DFT results

With rigid-ion Morse (force field), we obtain for tetragonal rutile SnO2 (+0.75% uniaxial strain along [001]) (remark: without LO-TO splitting) a top zone-centre optical mode of 856 cm^-1. Experimentally, unstrained SnO2 (rutile, P42/mnm) has a highest zone-centre phonon of 782 cm⁻¹ (single crystal, B2g).

Calculations on Mn2GeMoO7 (space group Cm) with PBE+U yield a total magnetic moment per atom of 0.91 μB/atom.